First-principles data

rhombohedral indium gallium zinc oxide (space group R3m), vanadium-on-zinc substitution by r2SCAN with HSE06 band edges (remark: further charges may be stable) → ΔEb (classical, nonradiative hole capture, q = +2) 0.18 eV, peak emission energy Eem for hole capture at charge +2 (if radiative) 0.88 eV
cubic barium fluoride (space group Fm-3m), manganese-on-barium substitution (Mn_{Ba}) by r2SCAN with HSE06 band edges → classical ΔEb for nonradiative electron capture at charge +1 0.49 eV
rhombohedral ordered Ga0.5Al0.5F3 (space group R-3), promethium-on-gallium substitution (Pm_{Ga}) by r2SCAN with HSE06 band edges (remark: further charges may be stable) → classical ΔEb for nonradiative electron capture at charge +1 1.59 eV
double perovskite Ba2MgWO6 (space group Fm-3m), Co on Mg's site by r2SCAN with HSE06 band edges (remark: further charges may be stable) → classical ΔEb for nonradiative electron capture at charge +1 0.62 eV
monoclinic AgAlGe2O6 (space group C2/c), aluminum-on-germanium antisite defect (Al_{Ge}) by r2SCAN with HSE06 band edges (remark: further charges may be stable) → classical ΔEb for nonradiative electron capture at charge 0 0.20 eV
OI-hafnium oxide, niobium-on-hafnium substitution (Nb_{Hf}) by r2SCAN with HSE06 band edges → ΔEb (classical, nonradiative hole capture, q = 0) 2.85 eV
orthorhombic AgVO3·H2O (space group Pnma), chlorine-on-oxygen substitution (Cl_{O}), site 4c at 0.2 0.25 0.23 by r2SCAN+rVV10 with HSE06 band edges (remark: further charges may be stable) → ΔEb (classical, nonradiative hole capture, q = 0) 0.75 eV
wolframite-type magnesium tungstate, iron-on-magnesium substitution (Fe_{Mg}) by r2SCAN with HSE06 band edges (remark: further charges may be stable) → ΔEb (classical, nonradiative hole capture, q = 0) 2.55 eV
scheelite-type potassium pertechnetate, vanadium-on-technetium substitution by r2SCAN with HSE06 band edges → classical ΔEb for nonradiative electron capture at charge +1 0.44 eV
monoclinic LiC2O2 (space group C2/m), fluorine-on-oxygen substitution (F_{O}), site 4i at 0.19 0 0.13 by r2SCAN with HSE06 band edges → ΔEb (classical, nonradiative hole capture, q = 0) 0.08 eV
rhombohedral Ca4NiO6 (space group R-3c), nickel self-interstitial (Ni_{i}) by r2SCAN with HSE06 band edges (remark: further charges may be stable) → ΔEb (classical, nonradiative hole capture, q = +1) 0.38 eV
orthorhombic LiZn(CO3)(OH) (space group Pmn21), aluminum-on-zinc substitution (Al_{Zn}) by r2SCAN with HSE06 band edges (remark: further charges may be stable) → ΔEb (classical, nonradiative hole capture, q = 0) 0.18 eV
Mg2Ti3O8 (space group P63mc), interstitial O by r2SCAN with HSE06 band edges (remark: further charges may be stable) → classical ΔEb for nonradiative electron capture at charge +1 0.27 eV
tetragonal BiOCl (space group P4/nmm), V on Bi's site by r2SCAN+rVV10 with HSE06 band edges → classical ΔEb for nonradiative electron capture at charge +1 0.16 eV
Ruddlesden–Popper Ba3Sn2O7, tin self-interstitial (Sn_{i}) by r2SCAN with HSE06 band edges (remark: further charges may be stable) → ΔEb (classical, nonradiative hole capture, q = +2) 0.19 eV
monoclinic Ti3O3N2 (space group Cm), manganese-on-titanium substitution (Mn_{Ti}), site 2a at 0.73 0 0.89 by r2SCAN with HSE06 band edges (remark: further charges may be stable) → classical ΔEb for nonradiative electron capture at charge +1 0.32 eV
beta-silver metavanadate (space group Cm), fluorine-on-oxygen substitution (F_{O}), site 2a at 0.29 0 0.62 by r2SCAN with HSE06 band edges (remark: further charges may be stable) → ΔEb (classical, nonradiative hole capture, q = 0) 0.58 eV
orthorhombic TiSn7O16 (space group Immm), niobium-on-titanium substitution (Nb_{Ti}) by r2SCAN with HSE06 band edges (remark: further charges may be stable) → ΔEb (classical, nonradiative hole capture, q = 0) 1.43 eV, peak emission energy Eem for hole capture at charge 0 (if radiative) 2.07 eV
pseudowollastonite-type barium germanate, antimony-on-germanium substitution (Sb_{Ge}), site 8f at 0.12 0.46 0.25 by r2SCAN with HSE06 band edges → ΔEb (classical, nonradiative hole capture, q = 0) 0.27 eV
tetragonal PZT 50/50 (space group P4mm), niobium-on-zirconium substitution (Nb_{Zr}) by r2SCAN with HSE06 band edges (remark: further charges may be stable) → ΔEb (classical, nonradiative hole capture, q = 0) 1.93 eV
tetragonal perovskite barium titanate, titanium self-interstitial (Ti_{i}) by r2SCAN with HSE06 band edges (remark: further charges may be stable; By its imaginary polar vibration the perfect crystal would distort at 0 K, and these numbers are for the undistorted form) → ΔEb (classical, nonradiative hole capture, q = +3) 0.74 eV
monoclinic zirconia, carbon-on-oxygen substitution (C_{O}), site 4e at 0.43 0.17 0.66 by r2SCAN with HSE06 band edges (remark: further charges may be stable) → classical ΔEb for nonradiative electron capture at charge +4 0.61 eV
rhombohedral Bi3ScO6 (space group R-3), bismuth-on-scandium antisite defect (Bi_{Sc}), site 3a at 0 0 0 by r2SCAN with HSE06 band edges (remark: further charges may be stable) → classical ΔEb for nonradiative electron capture at charge +2 0.19 eV, peak photon energy emitted if electron capture by the +2 charge state is radiative 0.91 eV
tetragonal AgBi4F13 (space group I-4), bismuth self-interstitial (Bi_{i}) by r2SCAN with HSE06 band edges (remark: further charges may be stable) → ΔEb (classical, nonradiative hole capture, q = +2) 0.60 eV
zinc oxide, rhodium-on-zinc substitution (Rh_{Zn}) by r2SCAN with HSE06 band edges → classical ΔEb for nonradiative electron capture at charge +2 0.13 eV, peak photon energy emitted if electron capture by the +2 charge state is radiative 0.61 eV
hexagonal Ba3(BO3)As (space group P63/mmc), nitrogen-on-oxygen substitution (N_{O}) by r2SCAN with HSE06 band edges (remark: further charges may be stable) → classical ΔEb for nonradiative electron capture at charge 0 0.47 eV
tetragonal dysprosium niobate, fluorine-on-oxygen substitution (F_{O}) by r2SCAN with HSE06 band edges (remark: further charges may be stable) → ΔEb (classical, nonradiative hole capture, q = 0) 2.83 eV
monoclinic Sr2TiO(PO4)2 (space group Cc), niobium-on-titanium substitution (Nb_{Ti}) by r2SCAN with HSE06 band edges (remark: further charges may be stable) → ΔEb (classical, nonradiative hole capture, q = 0) 2.61 eV
tetragonal ordered Hf0.5Ti0.5O2 (space group I41/a), niobium-on-hafnium substitution (Nb_{Hf}) by r2SCAN with HSE06 band edges (remark: further charges may be stable) → ΔEb (classical, nonradiative hole capture, q = 0) 2.82 eV
orthorhombic ordered Sr0.75Ca0.25O (space group Cmmm), vanadium-on-calcium substitution by r2SCAN with HSE06 band edges → ΔEb (classical, nonradiative hole capture, q = +1) 0.40 eV
monoclinic calcium titanium silicate (space group C2/c), niobium-on-titanium substitution (Nb_{Ti}) by r2SCAN with HSE06 band edges (remark: further charges may be stable) → ΔEb (classical, nonradiative hole capture, q = 0) 2.38 eV
rhombohedral K2Zr(BO3)2 (space group R-3m), niobium-on-zirconium substitution (Nb_{Zr}) by r2SCAN with HSE06 band edges → ΔEb (classical, nonradiative hole capture, q = 0) 1.57 eV